Calculated properties

compound & symmetry & case & experiment & theory & remark & result \\
\hline
δ-tungsten mononitride & P-6m2 & - & formation enthalpy = -24.5 kJ/mol (δ, WC-type, 298 K) & LDA & - & energy of formation -0.53 eV/atom \\
ordered Hf$_{0.5}$Zr$_{0.5}$N(110) & P4/mmm & 6.9 Å film & - & PET-OMAD-S (machine-learned potential) & - & surface energy 1.41 J/m2 \\
InGaAl3As5 & R3m & Zn substituting for Al (site 3 of 3), 1 in 12 & - & PET-OMAD-S (machine-learned potential) & - & substitution energy 0.81 eV \\
ordered Al$_{0.2}$Sc$_{0.8}$N & I4/m & - & - & HSE06 & - & calculated widest gap near the Fermi level 1.288 eV; calculated gap between filled and empty levels 1.288 eV \\
ordered ZnSn$_{0.5}$Ge$_{0.5}$O$_3$ & R3 & nitrogen on the oxygen site (4-fold site), 1 in 24 & - & HSE06 & - & calculated widest gap near the Fermi level 2.628 eV; calculated gap between filled and empty levels 2.628 eV; net spin moment of the cell 1 μB; largest spin moment on one atom 0.636 μB \\
Al$_4$CuTi(100) & P4/nmm & 6.1 Å film & - & PBE & - & work function 4.28 eV \\
RuSiTi(001) & Pnma & 7.2 Å film & - & PBE & - & surface energy 2.42 J/m2 \\
Al$_3$As$_2$Sb(11-20) & P3m1 & 8.3 Å film & - & WC & - & calculated smallest direct gap 1.176 eV \\
ordered Mg$_{0.5}$Zn$_{0.5}$O(001) & I4$_1$/amd & 8.6 Å film & - & PBE & - & ionization energy 4.58 eV \\
GaIn$_2$Sb$_3$Se$_6$Te$_3$ & - & nanosheet & - & HSE06 & doubtful & electron affinity 3.98 eV \\
Mn3Fe3GaP & P-4m2 & - & - & PBEsol & - & lattice constant a 3.549 Å; lattice constant c 7.098 Å; density 8.041 g/cm³; mean distance to the nearest neighbour 2.470 Å; mean distance from P to its 12 nearest neighbours 2.476 Å \\
Mo$_2$C (molybdenum hemicarbide) & P-3m1 & (11-20) face, 6.1 Å film & Mo2C (phase not stated): work function = 4.74 eV & PBE & - & work function 4.07 eV \\